extra Al atom adsorbed on the terminating Al layer of CsCl-type RhAl(210), most stable bulk-truncated termination / r²SCAN (remark: not checked against measurements; uses lower magnetic states in which it wasn't relaxed) / effective energy of formation at 300 °C with respect to the bulk stoichiometric crystal: 1.38 eV
cubic In2O3, substitutional Al impurity at the In site (Al_In), charge +1, spin 1/2, on the In site with 6 O at a mean 2.19 Å, about C2 symmetry, nucleus: In with 6 O at 2.13 to 2.25 Å, 4.21 Å from the atom with the most spin, mean of 2 alike / DD-PBE0 on HSE06 geometries (remark: the isotropic part lacks core polarization) / A_iso(¹¹⁵In): -8.34 MHz / b(¹¹⁵In) (A∥ = a + 2b): 0.27 MHz
an adatom of Au on free-standing monolayer 1T-PtSe2 / dielectric-dependent range-separated hybrid r²SCAN (remark: such values missed their lab check) / donor level (+1/0) above Ev: 0.90 eV / donor level (+1/0) below Ec: 1.57 eV / defect level ε(+1/0) with respect to the vacuum level: -5.54 eV
β-Si3N4 (0001) surface with NH2 and NH densities of 6.0 and 6.0 nm⁻², respectively, reaction N-H* + N-SiH3* → (N)2SiH2* + H2 (later ligand exchange; following N-H* + SiH3(NiPr2) → N-SiH3* + HNiPr2; the grafted Si is bonded to one NH of the surface), A = 1.50 nm² per surface cell / HSE06-D3(BJ)//r²SCAN+rVV10 (remark: r2SCAN+rVV10 missed its lab check on barriers) / Ea: 2.14 eV / reverse barrier height with respect to the products in their adsorbed state: 2.14 eV
P-substituted IrSi(011) (Si-terminated, one Si → P, site depth 1.5 Å), axis convention b < a < c / rev-vdW-DF2 / Δz of P from the topmost clean-surface atoms (positive outward): -1.44 Å / off-center displacement of P: 0.15 Å / distance between P and the closest Ir atom: 2.39 Å / distance between P and the closest Si atom: 2.60 Å / partial charge on P from Bader analysis: 0.09 e / maximum displacement of the host atoms: 0.15 Å
α-Al2O3, substitutional Zr impurity at the Al site (Zr_Al), charge 0, spin 1/2, about C1 symmetry, nucleus: O with 3 Al at 1.82 to 1.94 Å and 1 Zr at 2.09 Å, 2.09 Å from the atom with the most spin / HSE / ¹⁷O isotropic hyperfine coupling constant: 0.04 MHz / ¹⁷O anisotropic hfi parameter (A∥ − a)/2: -5.30 MHz / electric quadrupole interaction constant eQV_zz/h of O-17: -2.70 MHz / asymmetry parameter of the electric-field-gradient (EFG) tensor: 0.79 / spin-up minus spin-down electron count in the atom's Voronoi cell: 0.062 electrons / site-projected net spin of p character (PAW sphere): 0.013 electrons
clean TiN(100), surface Ti atom (bonded to 5 N, and to F of the adsorbate; 0.1 Å below the adsorbate-free surface's top heavy atom; one of 2 alike) beside reacted octafluorocyclobutane (split into C4F6 (on Ti) and 2 × F (on Ti)), adsorbate coverage of 0.86 per nm² / RPBE ΔSCF on r²SCAN+rVV10 geometries (remark: its lab check passed, but had no case like this; its calibration, in a metal, may not carry over; other products may be lower) / Fermi-referenced Ti 2p3/2 XPS binding energy calibrated to a single measured peak: 454.85 eV
Ni3Si (Pm-3m), O trapped at a vacancy of Ni, O next to 1 Si and 2 Ni, including the vacancy's formation, O taken from O2 gas, removed Ni referred to the pure element / r²SCAN (remark: not checked against measurements) / E_sol (no ZPE): 1.13 eV / heat of solution with zero-point correction: 1.16 eV